Calculated properties

Rb2K3Br5 in No. 12
functional: r2SCAN+rVV10
effective mass of holes at 17° to the ab-plane normal: 2.4 m0
hole effective mass at 17 degrees from the crystallographic a direction: 6.8 m0
m_h* (∥ b): 12 m0

Tl2TeAt4 in I4/mmm
functional: r2SCAN+rVV10
Tl-site V_zz: -0.74 ×10²¹ V/m²
Tl quadrupolar asymmetry parameter η_Q: 0.00
Te-site V_zz: -127 ×10²¹ V/m²
Te quadrupolar asymmetry parameter η_Q: 0.00
At-site V_zz: 99.2 ×10²¹ V/m²
At quadrupolar asymmetry parameter η_Q: 0.36

LaFeIn in C2/m
functional: r²SCAN
largest sphere-integrated spin magnetic moment: 2.50 Bohr magnetons

ZnGa8Al6 in No. 147
functional: r²SCAN
free-carrier plasma energy without interband screening: 6.74 eV
unscreened plasma energy (minimum over polarisation directions): 6.04 eV
lowest volume plasmon energy E_p: 14.12 eV
−ε′/ε″ (633 nm): 1.2
fraction of incident sunlight absorbed by an opaque specimen: 16 %
visible light transmission (VLT) through a 10 nm film: 11 %

CeVSb3 in No. 57
functional: r2SCAN+rVV10
cell volume per atom: 25.1 Å^3/atom

Ca2LaUO6 in No. 7
functional: r2SCAN+U shifted to the HSE06 gap
refractive index in the long-wavelength limit: 1.96
optical permittivity ε_opt: 3.84
589 nm refractive index: 2.00
optical anisotropy Δn in the long-wavelength limit: 0.045
birefringence Δn at 589 nm: 0.047
Abbe value: 39

NaCaAs in No. 216
functional: r2SCAN+rVV10 shifted to the HSE06 gap
direct-transition absorption coefficient α(589 nm): 0.00 per μm
ideal solar cell efficiency for a 0.5 μm thick absorber with direct absorption only: 13.4 %

ScAlCr2O6 in R3
functional: r2SCAN+U
effective mass of conduction electrons within the a–b plane: 2.3 m0
effective mass of electrons along the crystallographic c axis: 3.1 m0